Calculated properties

We ran ωB97M-V//ωB97X-D3(BJ) on gaseous Al(OAc)2 (name: bis(acetato)aluminium) and found that its Al 3s share of the extra electron's orbital in the rearranged anion is 57 %, its Al 3p share of the extra electron's orbital in the rearranged anion is 26 %, its O 2p share of the extra electron's orbital in the rearranged anion is 8 % and its root-mean-square radius of the extra electron's orbital in the rearranged anion is 1.9 Å.